First-principles data

Q: What does r²SCAN give for vanadium incorporated on the Y sublattice in rock salt YN (1 in 16)?
A: The lattice constant a is 4.862 Å, the mean distance from the doped site to its 6 nearest neighbours is 2.330 Å and the change in volume per atom is -2.063 %.

Q: What does r²SCAN give for monoclinic AuAgSn2 [P2_1/m, #11]?
A: The lattice constant a is 5.796 Å, the lattice constant b is 4.194 Å, the lattice constant c is 7.767 Å, the density is 10.12 g/cm³, the mean distance to the nearest neighbour is 2.837 Å and the β of the conventional cell is 109.6 °.

Task: estimate the r²SCAN result for tetragonal La2Ni3AgSi4 [P-4m2, #115].
Answer: lattice constant a 4.141 Å and lattice constant c 9.867 Å

Q: What does r²SCAN give for Bi incorporated on the Te sublattice (Bi_Te) (next to 1 Cd and 3 Zn) in orthorhombic CdZn2Te3 [Cmc2_1, #36] (1 in 18)?
A: The lattice constant a is 13.22 Å, the lattice constant b is 7.647 Å, the lattice constant c is 7.296 Å, the mean distance from the doped site to its 4 nearest neighbours is 2.713 Å and the change in volume per atom is 0.285 %.